DFT results

PBEsol+DMFT run on V4AgS8 (I-4m2), (001) surface, 9.6 Å film finished: largest screened d-shell local moment in the paramagnetic phase = 1.213 μB, max. d-shell μ_inst = 2.102 μB, mass enhancement m*/m = 2.070
PBEsol+DMFT run on C5OTi6 (C2/m) finished: largest screened d-shell local moment in the paramagnetic phase = 0.028 μB, max. d-shell μ_inst = 1.495 μB, mass enhancement m*/m = 1.099
PBEsol+DMFT run on calcium chromium niobium oxide Ca2CrNbO6 (P21/c), (010) surface, 11.0-Å-thick slab (remark: not the ground state) finished: largest screened d-shell local moment in the paramagnetic phase = 2.894 μB, max. d-shell μ_inst = 3.041 μB
PBEsol+DMFT run on manganese rhodium sulfide MnRh2S4 (I41/amd), Ni_Mn, 1 out of 4 finished: largest screened d-shell local moment in the paramagnetic phase = 4.669 μB, max. d-shell μ_inst = 4.708 μB